Crystal; Case; Theory; Remark; Lattice thermal conductivity at 200 K [W/(m K)]; Lattice thermal conductivity at 400 K [W/(m K)]; Lattice thermal conductivity at 600 K [W/(m K)]
3C-carborundum; Fe_C, charge state +1, 1 unpaired electron, off-center Fe, resembling a vacancy-interstitial pair, phonon-carrier scattering neglected, defect concentration 1×10²⁰ cm⁻³; PBEsol (partly with r2SCAN force constants) + T-matrix and Boltzmann transport; "the same calculation in r2SCAN missed its lab check on dopants that give free carriers; the defect's scattering is probably a little low; leaves out scattering by the defect's spin or reorientation; may not be converged in the phonon mesh; from a small supercell, whose images affect the defect strongly; rough, as it relaxed to another structure than r2SCAN's; that move may be an artifact of one k-point; sensitive to a small gap between the defect's levels"; 206; 122; 90.9